First-principles data

## In3GaTe4I4 (P1)
optB86b-vdW results
remark: doubtful: it includes the strain energy of another functional's geometry
energy of mixing from InTeI and GaTeI in the C2/m structure: 3.590 meV/atom